First-principles data

2H-gallium antimonide, under biaxial strain of -1% in the (10-10) plane; PBEsol; lowest zone-centre optic mode frequency (negative when imaginary) 30.17 cm⁻¹
WSSe in P-3m1, +0.75% [11-20] uniaxial strain; CHGNet 0.3.0+D3(BJ) (machine-learned potential); lowest zone-centre optic mode frequency (negative when imaginary) 19.01 cm⁻¹
K3NbO8 (potassium niobium oxide) in I-42m, under biaxial strain of +1.2% in the (100) plane; MACE-MPA-0 (machine-learned potential); volume per atom 16.6 A^3/atom
Ca2HfZrO6 in I4/m; HSE06@PBE; calculated Eg^dir 5.871 eV
CdMnTe2 (cadmium manganese telluride) in Cm, +1.5% [100] uniaxial strain; PBEsol (remark: doubtful); hole conductivity effective mass (directional harmonic mean) 0.352 m_e
Ga6Al2P7As in P3m1, under biaxial strain of +2.25% in the (0001) plane; HSE06@PBE; calculated VBM–CBM gap 1.74 eV
GaAlNAs in Pmm2, -1% uniaxial strain along [001]; PBEsol; calculated VBM–CBM gap 0.00 eV
Cs2ZnSeSO6 in R-3m, +1% biaxial strain parallel to (0001), zero out-of-plane strain; PBEsol; CBM effective mass 0.55 m_e
TiBiSc2O6 (titanium bismuth scandium oxide) in R3; PBE; formation energy per atom -2.72 eV/atom
InSc2AlO6 (indium scandium aluminum oxide) in R3, under biaxial strain of +1% in the (0001) plane; LAK; CBM effective mass 0.52 m_e
NaLiFe2Sb2 (sodium lithium iron antimonide) in P4mm; MACE-MPA-0 (machine-learned potential); c44 8.09 GPa
K2TaPO6 in Fm-3m; PBEsol (remark: without LO-TO splitting); highest Γ-point phonon frequency 876 cm⁻¹
HfTeF2 in P4/mmm; TPSS; volume per atom 23.7 A^3/atom
NaLaTi2O6 in Amm2; PBE; length of lattice vector a 7.856 angstrom; lattice parameter b 5.515 angstrom; cell parameter along the c axis 5.531 angstrom; density 4.901 g/cc; average nearest-neighbour interatomic distance 2.052 angstrom; distance from titanium to the closest atom in its first coordination shell 1.893 angstrom
CdB4Ge in Pmmm; PBEsol; formation energy per atom 0.52 eV/atom
Mo-Ag compound MoAg6 in Fm-3m; PBEsol; volume per atom 18.6 A^3/atom